DFT results

crystal & space group & method & result \\
\hline
ordered RbLiSe$_{0.5}$Te$_{0.5}$ & P4mm & PET-MAD-S 1.6 (machine-learned potential) & arithmetic mean of the Voigt and Reuss shear moduli 13.12 GPa; VRH Young's modulus 32.80 GPa; c$_{11}$ 42.89 GPa; c$_{12}$ 8.82 GPa; c$_{13}$ 14.83 GPa; c$_{33}$ 33.96 GPa \\
ordered Ga$_{0.2}$Sc$_{0.6}$In$_{0.2}$N & Imm2 & PET-OMAD-S (machine-learned potential) & arithmetic mean of the Voigt and Reuss shear moduli 109.4 GPa; VRH Young's modulus 277.0 GPa; Hill-averaged Poisson ratio 0.267; polycrystalline longitudinal elastic wave velocity v$_{l}$ 7.688 km/s; transverse wave speed c$_{T}$ in a polycrystalline solid 4.337 km/s; Debye temperature from elastic wave velocities 643.5 K \\
In$_{4}$Al$_{2}$NSbAs$_{4}$ & Pm & DFT-PBEsol & arithmetic mean of the Voigt and Reuss shear moduli 27.22 GPa; VRH Young's modulus 71.35 GPa; highest Γ-point phonon frequency of the simulation cell 487.6 cm⁻¹; mixing enthalpy with respect to Pm In$_{4}$Al$_{2}$NSb$_{5}$ and Pm In$_{4}$Al$_{2}$NAs$_{5}$ 16.67 meV atom⁻¹; Hill-averaged Poisson ratio 0.310; Vickers hardness H$_{V}$ from an empirical formula 4.111 GPa \\
PbWF6 & R-3 & SevenNet-0 (machine-learned potential) & arithmetic mean of the Voigt and Reuss shear moduli 7.18 GPa; VRH Young's modulus 17.46 GPa; c$_{11}$ 16.45 GPa; c$_{12}$ 0.49 GPa; c$_{13}$ 12.52 GPa; c$_{33}$ 32.97 GPa \\